Computed values

| crystal | space group | system | theory | result | expt. |
|---|---|---|---|---|---|
| gold | - | - | LDA | near-Fermi-level density of states (DOS, window half-width ≈ 0.2 eV) 0.269 states/eV per atom; Fermi-surface average of vF 14.02 10⁵ m/s; arithmetic mean of the Voigt and Reuss shear moduli 27.39 GPa; Hill-averaged Young's modulus 78.17 GPa; elastic constant C11 193.4 GPa; elastic constant C12 169.8 GPa | shear modulus = 27 GPa (approximate value), Young's modulus = 81 GPa (fcc), C11 = 186 GPa (single crystal, 298 K, adiabatic), C12 = 157 GPa (fcc) |
| Rb2CaHfSe4 | C2/m | +3.6% uniaxial strain along [100] | PBEsol | cell parameter a 16.34 Å; b-axis length 4.003 Å; unit cell dimension c 7.181 Å; crystal density 5.074 g/cm³; avg. NN distance rNN 2.885 Å; minimum first-shell distance around Rb 3.366 Å | - |